When ZrRuTe in F-43m (+0.8% uniaxial strain along [111]) is calculated with PBEsol, the strain energy per atom is 0.680 meV/atom and the uniaxial normal stress (compression negative) is 1.343 GPa.
We ran LDA on ordered In0.8Al0.2P0.8Sb0.2 in Imm2 (uniaxial strain ε = +1.5% along [010]) and found that its strain energy per atom is 1.564 meV/atom and its uniaxial normal stress (compression negative) is 1.311 GPa.
When Zn3S2Se in I-4m2 (under biaxial strain of -1.5% in the (100) plane) is calculated with r²SCAN, the strain energy per atom is 4.123 meV/atom and the direction-averaged in-plane stress σip (positive for tension) is -2.081 GPa.
When BaSeSO6 in R3 (-0.8% biaxial strain in the (0001) plane) is calculated with r²SCAN+D3(BJ), the strain energy per atom is 0.223 meV/atom and the direction-averaged in-plane stress σip (positive for tension) is -0.259 GPa.
We ran PBEsol on YAlN2 in P3m1 (uniaxial strain ε = +1.5% along [1-100]) and found that its strain energy per atom is 1.242 meV/atom and its uniaxial normal stress (compression negative) is 1.904 GPa.
We ran LDA on 2H-WSe2 in P63/mmc (+1.5% shear strain between [11-20] and [0001]) and found that its strain energy per atom is 0.337 meV/atom and its shearing stress (τ) is 0.362 GPa.
When AgBiF4 in I41/amd (+0.8% biaxial strain in the (001) plane) is calculated with PET-MAD-S 1.6 (machine-learned potential), the strain energy per atom is 0.756 meV/atom and the direction-averaged in-plane stress σip (positive for tension) is 0.998 GPa.
When ZnTlAlSe3Te in P1 (under biaxial strain of -1.5% in the (001) plane) is calculated with PET-MAD-S 1.6 (machine-learned potential), the strain energy per atom is 2.482 meV/atom and the direction-averaged in-plane stress σip (positive for tension) is -0.960 GPa.